Simulation summary

formula  theory  remark  reaction energy (each species adsorbed separately) [eV]
*CH3CH2CH2CH → *CH3CH2CH2C + *H over Ir(100)  r²SCAN+rVV10//rev-vdW-DF2  not checked against measurements  -0.97
cyclo[CH2CH2CH2CH2CH2CH](ads) → cyclo[CH2CH2CH2CH2CHCH](ads) + H(ads) on Mo/Si-terminated MoSi2(110) (tetragonal phase)  rev-vdW-DF2  not checked against measurements  -0.14
splitting of adsorbed SiClI into adsorbed SiI and one chlorine adatom on the silicon-terminated (210) face of HfSi (axis lengths b < c < a)  r²SCAN+rVV10//rev-vdW-DF2  not checked against measurements  -0.28
the reaction Ti(N(CH3)2)2Cl2* + SiH3* → Ti(N(CH3)2)2Cl* + SiH3Cl* on Si/Ti-terminated C54-TiSi2(131) (axes a < b < c)  r²SCAN+rVV10//rev-vdW-DF2  this method puts whole depositions too far uphill  0.34